Calculated properties

According to HSE06, N on O's site next to interstitial H in monoclinic HfO2 [P21/c] has a M_tot (q = +2) of 0 μB, a M_tot (q = 0) of 0 μB and a M_tot (q = -2) of 0 μB.
At the HSE06 level, Mg on Al's site next to interstitial Cu in α-Al2O3 [R-3c] (remark: Mg_Al–Cu_i(+2) can rearrange into a lower defect; Mg_Al–Cu_i can rearrange into a lower defect) shows a M_tot (q = +2) of 2 μB.
According to HSE06, S on the O site (SO) in quartz (silicon dioxide) [#154] (remark: S_O(+2) may not be converged; the host may rearrange around S_O(+2)) has a M_tot (q = +2) of 0 μB.